wurtzite SiC, initially wurtzite | non-SCC DFTB (tight binding) | ΔE (vs. R3m phase) 11.54 meV per atom